According to DFT-HSE06, monoclinic SrAs (C2/m) (remark: doubtful: the average over energy may be far from the value at the Fermi level itself, and can even change the other way) has an electronic density of states near the Fermi level (within about 0.2 eV) of 0.335 states/eV per atom.
At the DFT (LDA) level, tetragonal MnFeSe₂ (P4̄m2) (remark: doubtful) shows a MAE per atom (> 0 for easy axis) of 0.066 meV per atom, a magneto-crystalline anisotropy energy (MAE) per volume (positive values favour an easy axis) of 0.621 MJ/m³ and an orbital moment m_orb of the most strongly magnetic element of 0.026 μ_B.
At the SevenNet-0 (machine-learned potential) level, triclinic Cu₂ZnSnO₄ (P1̄) (ordered variant in P1̄) shows a GH of 28.48 GPa, a polycrystalline Young's modulus (Hill) of 79.17 GPa, a Γ-point frequency of the computational cell's topmost phonon branch of 663.9 cm-1, a total energy with respect to the C2/m-ordered phase of -1.641 meV per atom, a ν_VRH of 0.390 and a polycrystalline longitudinal sound velocity of 5.126 km s⁻¹.
According to PET-MAD-S 1.6 (machine-learned potential), monoclinic ordered In₀.₇₅Ga₀.₂₅As₀.₂₅Sb₀.₇₅ (Pm) has a Debye temperature from elastic wave velocities of 215.5 K.